Computed values

Within r²SCAN, N on O's site next to Si on Y's site in cubic Y2O3 (Ia-3) (charge +1, C1 symmetry) is found to have a mean Si–O distance (defect Si to 3 O neighbours) of 1.689 Å, a N-Si bond distance at the defect site of 1.778 Å and a total spin moment m_spin of 1 μ_B.
Si on Al's site next to a vacancy of O in θ-Al2O3 (C2/m) (charge 0, at a 3-fold site of O, C1 symmetry) was studied in r²SCAN, where its mean Si–O distance (defect Si to 3 O neighbours) equals 1.732 Å and its total spin moment m_spin equals 1 μ_B.